{"formula": "rhombohedral SbSn2Te", "sg": "#160", "xc": "r2SCAN+rVV10", "Sn–Sb nearest-neighbor distance [Å]": 2.93, "Sn–Te nearest-neighbor distance [Å]": 3.00}
{"formula": "Pb2HCl5", "sg": "Cmcm", "xc": "r2SCAN+rVV10", "H–Cl nearest-neighbor distance [Å]": 1.55, "Pb–Cl nearest-neighbor distance [Å]": 2.73}
{"formula": "tetragonal Ag2AsCuS4", "sg": "#82", "xc": "DFT (r2SCAN)", "As–S nearest-neighbor distance [Å]": 2.22, "Cu–S nearest-neighbor distance [Å]": 2.28, "Ag–S nearest-neighbor distance [Å]": 2.53}
{"formula": "orthorhombic AlBa2GaPd2", "sg": "#72", "xc": "r2SCAN+rVV10", "Pd–Al nearest-neighbor distance [Å]": 2.53, "Pd–Ga nearest-neighbor distance [Å]": 2.57, "Ba–Pd nearest-neighbor distance [Å]": 3.35}
{"formula": "trigonal Br3Cl4Nb3S", "sg": "#156", "xc": "r2SCAN+rVV10", "Nb–S nearest-neighbor distance [Å]": 2.39, "Nb–Br nearest-neighbor distance [Å]": 2.54, "Nb–Cl nearest-neighbor distance [Å]": 2.56}
{"formula": "lanthanum iron oxide perovskite", "sg": "#62", "xc": "r2SCAN+U", "Fe–O nearest-neighbor distance [Å]": 2.01, "La–O nearest-neighbor distance [Å]": 2.41}
{"formula": "triclinic BaF2O7Si2Y2", "sg": "#2", "xc": "DFT (r2SCAN)", "Si–O nearest-neighbor distance [Å]": 1.60, "Y–F nearest-neighbor distance [Å]": 2.19, "Y–O nearest-neighbor distance [Å]": 2.24, "Ba–F nearest-neighbor distance [Å]": 2.62}
{"formula": "MnTi2Se6", "sg": "C2/m", "xc": "r2SCAN+rVV10", "Mn–Se nearest-neighbor distance [Å]": 2.49, "Ti–Se nearest-neighbor distance [Å]": 2.54}
{"formula": "Fe3GeTe2", "sg": "P63/mmc", "xc": "r2SCAN+rVV10", "Fe–Ge nearest-neighbor distance [Å]": 2.33, "first-neighbor distance r(Fe–Fe) [Å]": 2.42, "Fe–Te nearest-neighbor distance [Å]": 2.61}
{"formula": "trigonal cadmium fluorosulfate", "sg": "#147", "xc": "r2SCAN+rVV10", "S–O nearest-neighbor distance [Å]": 1.45, "S–F nearest-neighbor distance [Å]": 1.56, "Cd–O nearest-neighbor distance [Å]": 2.27}
{"formula": "ZrNbTe4", "sg": "P2/m", "xc": "r2SCAN+rVV10", "Nb–Te nearest-neighbor distance [Å]": 2.82, "Zr–Te nearest-neighbor distance [Å]": 2.88}
{"formula": "La2SnBr8", "sg": "C2/m", "xc": "r2SCAN+rVV10", "La–Br nearest-neighbor distance [Å]": 2.94, "Sn–Br nearest-neighbor distance [Å]": 2.95}
{"formula": "hexagonal NiPW", "sg": "#189", "xc": "DFT (r2SCAN)", "Ni–P nearest-neighbor distance [Å]": 2.20, "W–P nearest-neighbor distance [Å]": 2.40}
{"formula": "rhombohedral Ca3IrO6", "sg": "#148", "xc": "DFT (r2SCAN)", "Ir–O nearest-neighbor distance [Å]": 1.93, "Ca–O nearest-neighbor distance [Å]": 2.29}
{"formula": "alpha-V2O5", "sg": "Pmmn", "xc": "r2SCAN+rVV10", "V–O nearest-neighbor distance [Å]": 1.58}
{"formula": "Ga3O3(PO4)", "sg": "R3m", "xc": "DFT (r2SCAN)", "P–O nearest-neighbor distance [Å]": 1.52, "Ga–O nearest-neighbor distance [Å]": 1.86}
{"formula": "MnIn2Se2S2", "sg": "R3m", "xc": "r2SCAN+rVV10", "In–S nearest-neighbor distance [Å]": 2.46, "Mn–S nearest-neighbor distance [Å]": 2.46, "Mn–Se nearest-neighbor distance [Å]": 2.46, "In–Se nearest-neighbor distance [Å]": 2.59}
{"formula": "monoclinic Cl5InMgZn", "sg": "#15", "xc": "r2SCAN+rVV10", "Zn–Cl nearest-neighbor distance [Å]": 2.27, "Mg–Cl nearest-neighbor distance [Å]": 2.41, "In–Cl nearest-neighbor distance [Å]": 3.03}
{"formula": "AlWO4", "sg": "C2/m", "xc": "DFT (r2SCAN)", "Al–O nearest-neighbor distance [Å]": 1.88, "W–O nearest-neighbor distance [Å]": 1.91}
{"formula": "CaYAu2Ga4", "sg": "Amm2", "xc": "DFT (r2SCAN)", "first-neighbor distance r(Ga–Ga) [Å]": 2.61, "Au–Ga nearest-neighbor distance [Å]": 2.71, "Ca–Au nearest-neighbor distance [Å]": 3.01, "Y–Au nearest-neighbor distance [Å]": 3.01}
{"formula": "Ba8Rh3S", "sg": "R-3m", "xc": "r2SCAN+rVV10", "Ba–Rh nearest-neighbor distance [Å]": 3.02, "Ba–S nearest-neighbor distance [Å]": 3.12}
{"formula": "orthorhombic Mg2SSe2Zn", "sg": "#36", "xc": "DFT (r2SCAN)", "Zn–S nearest-neighbor distance [Å]": 2.34, "Mg–S nearest-neighbor distance [Å]": 2.46, "Zn–Se nearest-neighbor distance [Å]": 2.46}
{"formula": "monoclinic Cl6FeV", "sg": "#15", "xc": "r2SCAN+U+rVV10", "V–Cl nearest-neighbor distance [Å]": 2.37, "Fe–Cl nearest-neighbor distance [Å]": 2.38}
{"formula": "hexagonal Ba2CuNiP2", "sg": "#187", "xc": "DFT (r2SCAN)", "Cu–P nearest-neighbor distance [Å]": 2.35, "Ni–P nearest-neighbor distance [Å]": 2.35, "Ba–Ni nearest-neighbor distance [Å]": 3.30}
{"formula": "Mg2Si2As3P", "sg": "C2", "xc": "DFT (r2SCAN)", "Si–P nearest-neighbor distance [Å]": 2.26, "Si–As nearest-neighbor distance [Å]": 2.35, "Mg–P nearest-neighbor distance [Å]": 2.55}
{"formula": "monoclinic CuSr2", "sg": "#12", "xc": "r2SCAN+rVV10", "first-neighbor distance r(Cu–Cu) [Å]": 2.46, "Sr–Cu nearest-neighbor distance [Å]": 3.11}
{"formula": "zircon-type terbium chromate(V)", "xc": "DFT (r2SCAN)", "Cr–O nearest-neighbor distance [Å]": 1.69, "Tb–O nearest-neighbor distance [Å]": 2.32}
{"formula": "hexagonal ZrO", "sg": "P-62m", "xc": "DFT (r2SCAN)", "Zr–O nearest-neighbor distance [Å]": 2.14}
{"formula": "monoclinic diantimony triselenide", "sg": "#12", "xc": "r2SCAN+rVV10", "Sb–Se nearest-neighbor distance [Å]": 2.63}
{"formula": "cubic LuNi2O4", "sg": "#227", "xc": "DFT (r2SCAN)", "Ni–O nearest-neighbor distance [Å]": 2.02, "Lu–O nearest-neighbor distance [Å]": 2.08}
{"formula": "monoclinic Br5Eu2", "sg": "#11", "xc": "r2SCAN+rVV10", "Eu–Br nearest-neighbor distance [Å]": 2.91}
{"formula": "monoclinic GdPS3Se", "sg": "#11", "xc": "r2SCAN+rVV10", "P–S nearest-neighbor distance [Å]": 2.00, "P–Se nearest-neighbor distance [Å]": 2.23, "Gd–S nearest-neighbor distance [Å]": 2.75}